First-principles data

bare monoclinic-phase HfO2 (001) substrate, surface Hf atom (bonded to 4 O, and to Br of the adsorbate; 0.8 Å below the adsorbate-free surface's top heavy atom) beside reacted HBr (split into Br (on Hf) and H (on O)), adsorbate coverage of 0.95 per nm²
functional: HSE06 ΔSCF on r2SCAN+rVV10 geometries
remark: its lab check passed, but had no case like this; the surface is metastable, as it has a lower form; its calibration, in a metal, may not carry over; other products may be lower; less sure for a transition metal in a compound
Hf 4f7/2 binding energy (referenced to the vacuum level of the adsorbate-free surface, calibrated to one measured line): 22.03 eV